Calculated properties

* TaMoSi [P-62m], (10-10) facet, slab thickness = 17.9 Å: r²SCAN surface energy per unit area 2.91 J/m²
* K4As3PH4 [P1]: PET-MAD-S 1.6 (machine-learned potential) volume per atom 27.1 Å3/atom
* Ru2Ir2Co [R3m], (11-20) surface, 6.7 Å film: MACE-MPA-0 (machine-learned potential) surface energy per unit area 2.73 J/m²
* MgCrO4 [C2/m], N replacing O (NO) (site 3 of 5), on 1 of 32 sublattice sites: PBEsol (remark: doubtful) calculated largest energy gap near the Fermi level 1.268 eV
* RuRhPt2Al4 [P4mm], (110) facet, slab thickness = 4.3 Å: r2SCAN+SOC (remark: doubtful: it includes the strain energy of another functional's geometry) surface energy per unit area 1.79 J/m²
* MgNiO3 [Pnma], (001) surface, 7.3 Å film: r²SCAN EA 6.20 eV
* antiferroelectric KCN, (001) facet, slab thickness = 15.8 Å: N12-SX ionization potential 7.38 eV
* ZrAg4 [Immm], (001) facet, slab thickness = 21.8 Å: vdW-DF-cx (remark: doubtful: it includes the strain energy of another functional's geometry) surface energy per unit area 1.30 J/m²
* K2ZnF4 [I4/mmm]: r2SCANh calculated largest energy gap near the Fermi level 6.278 eV, calculated energy separation between the highest filled and lowest empty states 6.278 eV
* K3TiNb2O9 [P-3m1], neutral Nb monovacancy (VNb), 30-atom cell, μi = μi(pure element): r2SCAN-L (remark: doubtful: it includes the strain energy of another functional's geometry) formation energy E_f 17.25 eV
* Y2ZnGa3 [P3m1]: PET-MAD-S 1.6 (machine-learned potential) (remark: without LO-TO splitting) highest phonon wavenumber at q = 0 (without LO–TO splitting) 224 cm⁻¹
* Ba3Sr2CaO6 [C2]: r²SCAN (remark: doubtful) me* 0.54 mₑ
* Mn2Hg5, (100) film, about 10 Å thick, with Ag for the outermost Hg: r²SCAN D(E) averaged from about 0.2 eV below to about 0.2 eV above EF 0.471 states/eV per atom, spin polarisation in the vicinity of the Fermi level -12.73 %, maximum atom-resolved spin moment 4.124 μ_B
* Ta3TiC4 [R-3m], (11-20) facet, slab thickness = 6.2 Å: r²SCAN mean NN distance 2.096 Å, extent of the slab's atomic coordinates along the surface normal 4.742 Å, closest atom–atom distance 2.043 Å
* K2CdSnS4 [C2], (100) facet, slab thickness = 14.2 Å: HSE06 ionization potential 6.35 eV
* InGa3N2As2 [R3m], (11-20) surface, 9.1 Å film: PBEsol mean NN distance 2.157 Å, extent of the slab's atomic coordinates along the surface normal 9.085 Å, closest atom–atom distance 1.863 Å
* RhNi3 [I4/mmm], (100) facet, slab thickness = 3.5 Å: r²SCAN net magnetization 0.90 μB per atom
* CrCo [Pmma], (001) facet, slab thickness = 4.3 Å: PBEsol E_vac − EF 4.63 eV
* Cs2MgPbAsP [Pmm2]: WC (remark: doubtful: it includes the strain energy of another functional's geometry) alloy formation enthalpy from the P-4m2 parent compounds Cs2MgPbP2 and Cs2MgPbAs2 1.986 meV/atom
* LaCoGe3 [I4mm], In substituting for Ge (5-fold site), 1 in 15: PBEsol ΔE_sub 0.88 eV
* Ni2CuIn [I4/mmm]: PBEsol lowest zone-center optical phonon frequency (negative if imaginary) 148.6 cm⁻¹
* LiSr2CuO4 [P4/mmm], neutral Cu monovacancy (VCu), periodic cell with 32 atoms: HSE06 calculated energy separation between the highest filled and lowest empty states 0.681 eV, net spin magnetization integrated over the cell 3 μ_B, maximum atom-resolved spin moment 0.615 μ_B
* ZnBi2MnO6 [R3], neutral Bi monovacancy (VBi) (site 2 of 2), periodic cell with 30 atoms: PBEsol+U (remark: doubtful) calculated largest energy gap near the Fermi level 0.359 eV
* Ta3Si [I-4], (110) facet, slab thickness = 14.4 Å: r2SCAN+SOC E_vac − EF 3.87 eV
* MgSc6Ir5 [C2/m], Rh replacing Ir (RhIr) (site 1 of 3), on 1 of 10 sublattice sites: PBEsol ΔE_sub 0.16 eV
* Nb2WRuO8 [Cmmm], (010) facet, slab thickness = 10.3 Å: vdW-DF3-opt2 E_vac − EF 4.35 eV
* Y2Se2Te [Immm], (100) surface, 8.4 Å film: HSE06 calculated minimum vertical band gap 1.899 eV
* Au2SnBi [P-6m2], (11-20) facet, slab thickness = 4.5 Å: HISS calculated energy band gap 0.00 eV
* SrZn2F6 [P-31m]: r2SCAN+D3(BJ)-ATM (remark: doubtful) direction-averaged hole mass mh (harmonic mean) 5.076 mₑ
* Ba2SrSnTe4 [Amm2]: HSE06 average distance between Sr and its 6 nearest neighbours 3.426 Å
* CuGaTe2 [P3m1]: r²SCAN formation energy per atom -0.28 eV atom⁻¹ [experiment: CuGaTe2 (I-42d): formation enthalpy = -168.2 kJ/mol]
* SrAlSiH [P3m1], (11-20) facet, slab thickness = 16.8 Å: LDA calculated minimum vertical band gap 1.030 eV